Calculated properties

the reaction CoI2* → CoI* + I* on Co/Si-terminated CoSi2(110) by r²SCAN+rVV10//rev-vdW-DF2 (remark: this method puts whole depositions too far uphill) -> ΔE of reaction with adsorbates at infinite separation -1.34 eV
Nb on Ru's site in amorphous Ru46W28N26, mean over sites by r2SCAN (remark: not checked against measurements; a learned potential made the glass; only 2 sites gave a value; sites were chosen for an easy hop of the host's atom) -> energy barrier for hopping into an adjacent Ru vacancy 0.60 eV
α-alumina, Hf_Al-Vac_O pair, charge -1, spin 1, about C1 symmetry, nucleus: O with 4 Al at 1.82 to 2.07 Å, 3.05 Å from the atom with the most spin by r²SCAN on HSE06 geometries (remark: the ground state is unsure) -> eQV_zz/h at the ¹⁷O nucleus 2.48 MHz, net spin within the atom's Voronoi cell 0.069 electrons
H-terminated Ge(110) (one H per surface Ge atom), etch step (*Ge)GeF3 → *GeF + GeF2(g) (GeF2 leaving; once the site has reacted with 2 HF), 1.36 nm² slab model by r²SCAN+rVV10 (remark: may include the relief of strain in an etched pit) -> Δμ per cell along the outward normal (final minus initial surface, any gaseous product removed) 0.32 e Å
2H-MoTe2 (P63/mmc) with N on 1% of the Te sites (2.6×10²⁰ cm⁻³), bulk layered crystal, periodic array of neutral dopants, at the undoped r2SCAN+rVV10 lattice, no spin-orbit coupling by TASK on r²SCAN+rVV10 geometries (remark: not checked against measurements; its carriers are neither clearly free nor bound) -> doping-induced conduction band edge shift ΔE_c for the lowest split level (majority spin) -0.029 eV, spectral weight of the lowest CBM-derived majority-spin level 32 %, doping-induced shift of the second-lowest majority-spin CBM sublevel 0.027 eV, spectral weight of the second-lowest CBM-derived level (majority spin) 46 %, majority-spin ΔE_CB of the third-lowest split conduction band edge level on doping 0.121 eV, percentage spectral weight of the third-lowest split CBM level, majority-spin channel 14 %
β-phase Si3N4 (0001) surface functionalized with chlorine at 6.0 atoms/nm² and NH at 6.0 groups/nm², etch step (*N)2(*NH)SiCl + HCl(g) + H2O(g) → (*N)2SiCl2···*NH2 + H2O(g) (HCl adding across the Si-N back bond (to *NH), with H2O as the proton's relay), 1.50 nm² slab model by transition-state theory on HSE06-D3(BJ)//r²SCAN+rVV10 (remark: r2SCAN+rVV10 missed its lab check on barriers; a higher saddle may lie on the way; a lower path may exist; the products lie above the transition state) -> common logarithm of the rate coefficient in s⁻¹ for crossing the barrier from the adsorbed state at 25 °C -28.4, common logarithm of the rate coefficient in s⁻¹ for crossing the barrier from the adsorbed state at 250 °C -12.6, common logarithm of the rate coefficient in s⁻¹ for crossing the barrier from the adsorbed state at 600 °C -4.4
monoclinic gallium oxide, Be_Ga-Li_Ga pair, most stable configuration of each charge state by r2SCAN (remark: not checked against measurements) -> relaxation volume (charge state -2, electron reservoir at the VBM) -2.9 Å^3, relaxation volume for q = -2, E_F at the CBM -17.4 Å^3
gas-phase reaction RuCp2 + Si(NH2)(OSiH3)3 → Ru(NH2)Cp + Si(OSiH3)3(cyclo[CHCHCHCHCH]), second reactant: a molecular model of an amino group on oxide; surface modeled: silicon oxynitride by ωB97M-V//ωB97X-D3(BJ) (remark: not checked against measurements; another of the model's groups binds in the highest saddle, which may lie too low) -> enthalpy of the singlet transition state for step 1 of 2 relative to the separated reactants at 298 K 218.8 kJ/mol